With PBE+U, we obtain for CaNiB3O7 (Cmme) an E_form of -2.63 eV per atom. With PBEsol, we obtain for CoAl2 (I4/mmm) an E_form of -0.43 eV per atom. With PBEsol, we obtain for rhombohedral AuS2Sb (R-3m) an E_form of -0.05 eV per atom. Calculations on orthorhombic B4N3P (Pmm2) with LDA yield an E_form of -0.65 eV per atom.